Calculated properties

At the r2SCAN ΔSCF level, an In atom (with a share of the trapped electrons; neighbours O at 2.10, 2.15, 2.24 and 2.41 Å; nearest metal In at 2.81 Å; 2.6 Å from the defect) at interstitial H (charge -1; as a hydroxyl; nearest metals Ga at 2.4 Å, In at 2.5 Å, In at 2.6 Å, In at 2.6 Å and In at 2.9 Å) in amorphous In-Ga oxide (In:Ga = 2:1) (remark: not checked against measurements; a learned potential made the glass; it may ionize in a larger cell; metals trap two of the electrons, and in HSE06 such forms are almost never as stable as charge +1; without the cell's charged background, about 0.2 eV higher per unit of positive charge) shows an In 3d binding energy relative to the average for indium in the defect-free film of -0.68 eV.
At the r2SCAN ΔSCF level, an In atom (neighbours O at 2.01, 2.18, 2.19, 2.31 and 2.34 Å; H at 1.86 Å; nearest metal In at 3.12 Å; 1.86 Å from the defect) at an O vacancy holding one H (charge +1; as H on metal; the missing O was bonded to 3 In and 1 Ga; nearest metals In at 2.0 Å, In at 2.1 Å, Ga at 2.1 Å, In at 2.7 Å and Ga at 3.7 Å) in amorphous In-Ga-O with In:Ga = 3:1 (remark: not checked against measurements; a learned potential made the glass; without the cell's charged background, about 0.2 eV higher per unit of positive charge) shows an In 3d binding energy relative to the average for indium in the defect-free film of -0.05 eV.
According to HSE06 ΔSCF on r2SCAN geometries, an In atom (neighbours O at 2.10, 2.10, 2.15, 2.17 and 2.43 Å; H at 1.87 Å; nearest metal In at 3.12 Å; 1.87 Å from the defect) at an O vacancy holding one H (charge -1; as H on metal; the missing O was bonded to 3 In; nearest metals In at 1.9 Å, In at 2.0 Å, In at 2.4 Å, In at 3.0 Å and Ga at 3.5 Å) in amorphous oxide with a metal composition of In:Ga:Zn = 3:2:1 (remark: not checked against measurements; a learned potential made the glass; metals trap two of the electrons, and in HSE06 such forms are almost never as stable as charge +1; without the cell's charged background, about 0.2 eV higher per unit of positive charge) has an In 3d binding energy relative to the average for indium in the defect-free film of -0.40 eV.
At the r2SCAN ΔSCF level, an In atom (neighbours O at 2.11, 2.12, 2.18, 2.19 and 2.45 Å; H at 1.85 Å; nearest metal Zn at 3.18 Å; 1.85 Å from the defect) at an O vacancy holding one H (charge -1; as H on metal; the missing O was bonded to 3 In and 1 Zn; nearest metals In at 2.0 Å, Zn at 2.2 Å, In at 2.3 Å, In at 2.3 Å and Ga at 3.0 Å) in amorphous oxide with a metal composition of In:Ga:Zn = 3:1:1 (remark: not checked against measurements; a learned potential made the glass; it may ionize in a larger cell; metals trap two of the electrons, and in HSE06 such forms are almost never as stable as charge +1; includes a lasting rearrangement of the glass; without the cell's charged background, about 0.2 eV higher per unit of positive charge) shows an In 3d binding energy relative to the average for indium in the defect-free film of -0.23 eV.
At the r2SCAN ΔSCF level, an In atom (neighbours O at 2.09, 2.12, 2.16, 2.24, 2.35 and 2.44 Å; nearest metal Zn at 3.07 Å) in amorphous In-Zn-O with In:Zn = 1:5 (defect-free, quenched sample 6) (remark: not checked against measurements; a learned potential made the glass) shows an In 3d binding energy relative to the average for indium in the defect-free film of -0.02 eV.
At the HSE06 ΔSCF on r2SCAN geometries level, an In atom (with a share of the trapped electrons; neighbours O at 2.16, 2.20 and 2.28 Å; nearest metal Ga at 2.83 Å; 2.54 Å from the defect) at interstitial H (charge -1; as a hydroxyl; nearest metals Ga at 2.4 Å, Ga at 2.5 Å, In at 2.5 Å, Ga at 3.3 Å and Ga at 3.5 Å) in amorphous oxide with a metal composition of In:Ga:Zn = 1:4:1 (remark: not checked against measurements; a learned potential made the glass; the structure isn't a minimum in HSE06; metals trap two of the electrons, and in HSE06 such forms are almost never as stable as charge +1; includes a lasting rearrangement of the glass; without the cell's charged background, about 0.2 eV higher per unit of positive charge) shows an In 3d binding energy relative to the average for indium in the defect-free film of -0.77 eV.
According to HSE06 ΔSCF on r2SCAN geometries, an In atom (with a share of the trapped electrons; neighbours O at 2.12, 2.13, 2.13 and 2.51 Å; nearest metal Ga at 2.53 Å; 3.01 Å from the defect) at interstitial H (charge -1; as a hydroxyl; nearest metals Ga at 2.2 Å, Ga at 2.4 Å, In at 2.7 Å, In at 3.0 Å and Ga at 3.2 Å) in amorphous In-Ga-O with In:Ga = 1:5 (remark: not checked against measurements; a learned potential made the glass; metals trap two of the electrons, and in HSE06 such forms are almost never as stable as charge +1; includes a lasting rearrangement of the glass; without the cell's charged background, about 0.2 eV higher per unit of positive charge) has an In 3d binding energy relative to the average for indium in the defect-free film of -0.10 eV.
At the r2SCAN ΔSCF level, an In atom (neighbours O at 2.10, 2.12, 2.16 and 2.21 Å; H at 1.90 Å; nearest metal In at 3.28 Å; 1.9 Å from the defect) at interstitial H (charge -1; as H on metal; nearest metals In at 1.9 Å, In at 2.0 Å, In at 2.8 Å, In at 3.0 Å and In at 3.3 Å) in glassy In<sub>2</sub>O<sub>3</sub> (remark: not checked against measurements; a learned potential made the glass; usually not the lowest form at this charge; without the cell's charged background, about 0.2 eV higher per unit of positive charge) shows an In 3d binding energy relative to the average for indium in the defect-free film of -0.31 eV.
According to r2SCAN ΔSCF, an In atom (with a share of the trapped electrons; neighbours O at 2.07, 2.14 and 2.18 Å; nearest metal In at 2.84 Å; 3.03 Å from the defect) at interstitial H (charge -1; as a hydroxyl; nearest metals Ga at 2.3 Å, Ga at 2.3 Å, Zn at 2.8 Å, Zn at 3.0 Å and In at 3.0 Å) in amorphous In-Ga-Zn oxide (In:Ga:Zn = 1:2:1) (remark: not checked against measurements; a learned potential made the glass; metals trap two of the electrons, and in HSE06 such forms are almost never as stable as charge +1; includes a lasting rearrangement of the glass; without the cell's charged background, about 0.2 eV higher per unit of positive charge) has an In 3d binding energy relative to the average for indium in the defect-free film of -0.56 eV.
According to HSE06 ΔSCF on r2SCAN geometries, an In atom (neighbours O at 2.03, 2.07, 2.08 and 2.13 Å; nearest metal In at 3.08 Å; 2.61 Å from the defect) at an O vacancy (charge +2; the missing O was bonded to 1 In and 3 Zn; nearest metals Zn at 1.9 Å, Zn at 2.4 Å, Zn at 2.4 Å, In at 2.6 Å and Zn at 3.1 Å) in amorphous oxide with a metal composition of In:Ga:Zn = 2:1:2 (remark: not checked against measurements; a learned potential made the glass; without the cell's charged background, about 0.2 eV higher per unit of positive charge) has an In 3d binding energy relative to the average for indium in the defect-free film of 1.14 eV.
According to r2SCAN ΔSCF, a metal with a share of the trapped electrons at interstitial H (charge -1; with two electrons trapped on metals) in amorphous InGaZnO4 (remark: not checked against measurements; a learned potential made the glass; without the cell's charged background, about 0.2 eV higher per unit of positive charge; some sites may ionize in a larger cell; some sites aren't minima in HSE06; most sites include a lasting rearrangement of the glass; most sites are probably less stable than at charge +1) has a site-averaged In 3d CLS (68 In sites, site BE minus mean In BE in the defect-free film) of -0.45 eV, a minimum In 3d core-level binding-energy shift over 68 In sites (relative to the In mean in the defect-free film) of -1.15 eV, an In 3d binding energy minus its mean over In atoms in the defect-free film, highest of 68 sites where the atom in question is In of 0.35 eV and a ΔE<sub>B</sub>(In 3d) relative to the In average in the defect-free film (mean of the 19 sites coordinated to 3 O) of -0.33 eV.
According to PBEsol ΔSCF on r2SCAN geometries, a substitutional N impurity adjacent to a substitutional In impurity in germanium (at the measured lattice, charge 0, atom: In with 1 N at 2.34 Å and 3 Ge at 2.60 to 2.61 Å, part of the defect) (remark: such values missed their lab check, which had only other elements; one k-point can split like atoms by about 0.3 eV; less sure, as charge may have moved towards the hole) has an In 3d core-level binding energy shift relative to substitutional In on the Ge site in charge state -1 of 0.68 eV.
At the LAK ΔSCF on r2SCAN geometries level, an In atom (with a share of the trapped electrons; neighbours O at 2.13, 2.18, 2.23, 2.25 and 2.55 Å; nearest metal In at 2.86 Å; 4.11 Å from the defect) at an O vacancy holding one H (charge -1; as H on metal; the missing O was bonded to 3 Ga; nearest metals Ga at 1.9 Å, Ga at 2.1 Å, Ga at 2.4 Å, Ga at 2.7 Å and Ga at 3.4 Å) in amorphous In-Ga oxide (In:Ga = 1:2) (remark: not checked against measurements; a learned potential made the glass; it may ionize in a larger cell; metals trap two of the electrons, and in HSE06 such forms are almost never as stable as charge +1; without the cell's charged background, about 0.2 eV higher per unit of positive charge) shows an In 3d binding energy relative to the average for indium in the defect-free film of -0.69 eV.
At the HSE06 ΔSCF on r2SCAN geometries level, an In atom (with a share of the trapped electrons; neighbours O at 2.09, 2.10, 2.10 and 2.32 Å; nearest metal In at 3.02 Å; 2.13 Å from the defect) at an O vacancy holding one H (charge -1; as H on metal; the missing O was bonded to 2 In and 1 Ga; nearest metals In at 1.6 Å, In at 2.1 Å, Ga at 2.4 Å, Zn at 3.6 Å and In at 3.9 Å) in amorphous oxide with a metal composition of In:Ga:Zn = 10:1:1 (remark: not checked against measurements; a learned potential made the glass; it may ionize in a larger cell; metals trap two of the electrons, and in HSE06 such forms are almost never as stable as charge +1; without the cell's charged background, about 0.2 eV higher per unit of positive charge) shows an In 3d binding energy relative to the average for indium in the defect-free film of -0.29 eV.
At the PBEsol ΔSCF on HSE06 geometries level, an In atom (bonded to 3 O at 2.15 to 2.45 Å; 1.6 Å from the defect's centre; 0.5 Å into the amorphous In3GaZn2O8 from the interface) at an O vacancy (charge 0; 0.7 Å into the amorphous In3GaZn2O8 from the interface) in a stack of bilayer of a-HfO<sub>2</sub> on top of a-In<sub>3</sub>GaZn<sub>2</sub>O<sub>8</sub> (remark: atoms' shifts narrowly missed their lab check; one small model of the interface) shows a core-level shift (CLS) of In 3d from its mean binding energy inside the pristine (defect-free) amorphous In<sub>3</sub>GaZn<sub>2</sub>O<sub>8</sub> of -0.15 eV, an In 3d initial-state shift with respect to the average binding energy in the interior of the amorphous In<sub>3</sub>GaZn<sub>2</sub>O<sub>8</sub> without the defect of 0.29 eV and a ΔBE(In 3d), final-state component, w.r.t. avg. BE inside defect-free a-In<sub>3</sub>GaZn<sub>2</sub>O<sub>8</sub> of -0.44 eV.
According to r2SCAN ΔSCF on HSE06 geometries, an In atom (bonded to 4 O at 2.12 to 2.16 Å and 1 S at 2.48 Å; bonded to the added S; 0.8 Å into the amorphous InGaZnO4 from the interface) at an O vacancy with added S (charge 0; 1.5 Å into the amorphous InGaZnO4 from the interface) in a stack of bilayer of a-SiO<sub>2</sub> on top of a-InGaZnO<sub>4</sub> (remark: atoms' shifts narrowly missed their lab check; one small model of the interface) has a core-level shift (CLS) of In 3d from its mean binding energy inside the pristine (defect-free) amorphous InGaZnO<sub>4</sub> of 0.99 eV.